Simulation summary

At the HSE06 level, the (110) surface plane of Sc2HfIn3 (space group P4/mmm) (6.7 Å film) shows a computed band gap of 0.0 eV.

According to HSE06, CsInBiH (space group P3m1) has a computed band gap of 0.4 eV.

At the r2SCAN level, the (10-10) surface plane of WCr2 (space group P63/mmc) (4.1 Å film) shows a computed band gap of 0.0 eV.

At the PBEsol+DMFT level, Ti5NbC2As2 (space group Amm2) shows a computed band gap of 0.0 eV.

At the HSE06 level, the (010) surface plane of Fe2Co2Al7 (space group C2/m) (7.4 Å film) shows a computed band gap of 0.0 eV.

According to HSE06, the (110) surface plane of Fe2Pd3Au (space group P4/mmm) (5.8 Å film) has a computed band gap of 0.0 eV.

According to r2SCAN+D3(BJ), 1T-Ta2CS2 has a computed band gap of 0.0 eV.

According to HSE06, the (110) surface of Ta2NbRu2Cu (space group P4mm) (4.3 Å film) has a computed band gap of 0.0 eV.